DFT results

At the DFT-r2SCAN level, Au₂ZrSn in Fm3̄m, No. 225 shows a formation energy of -0.35 eV/atom. At the DFT-r2SCAN level, ZrOsGe in Pnma, No. 62 shows a formation energy of -0.67 eV/atom. At the DFT-r2SCAN level, ReTeS in F4̄3m, No. 216 shows a formation energy of -0.44 eV/atom. According to DFT-HSE06, Ba3Mg6Bi5Sb in P31m has a formation energy of -0.80 eV/atom. At the DFT-r2SCAN level, NaGaF₄ in C2/m, No. 12 shows a formation energy of -2.94 eV/atom. At the DFT-PBEsol level, MgAl2S4 in Fd-3m shows a formation energy of -1.23 eV/atom. At the DFT-r2SCAN level, Hf2OsIr2Pt3 in C2/m shows a formation energy of -0.90 eV/atom. According to DFT-r2SCAN, HfZrSn in I4/mmm, No. 139 has a formation energy of -0.45 eV/atom. At the r²SCAN+rVV10 level, NaRh₂ZnSb in I4/mmm, No. 139 shows a formation energy of -0.44 eV/atom. At the DFT-r2SCAN level, Ca2PtPb in P4/mmm shows a formation energy of -0.81 eV/atom. According to r²SCAN+rVV10, TlYS2 in R-3m has a formation energy of -1.74 eV/atom. At the r²SCAN+rVV10 level, LaRh₃B in Pm3̄m, No. 221 shows a formation energy of -0.73 eV/atom.